Compound, Space group, Case, Functional, Surface energy [J/m^2]
Nb4Ru, C2/m, (110) surface, r2SCAN, 2.69